Ag6TeO8 in R-3, neutral Ag vacancy, 30-atom cell | HSEsol | electronic density of states near the Fermi level (within about 0.4 eV): 0.274 states/eV per atom
Mg8Ag8Zn15Ga in I-4m2 | r2SCAN+SOC | electronic density of states near the Fermi level (within about 0.4 eV): 0.262 states/eV per atom
PbSnS2 in P3m1 | r2SCAN+rVV10 | electronic density of states near the Fermi level (within about 0.4 eV): 0.034 states/eV per atom
Y6FeTe2 in P-62m, Cl_{Te}, 1 in every 6 substituted | HSE12s | electronic density of states near the Fermi level (within about 0.4 eV): 0.770 states/eV per atom | spin polarisation of the electronic states near the Fermi level: 20.37 % | total spin moment per cell: 5.351 μB | maximum local spin moment: 3.478 μB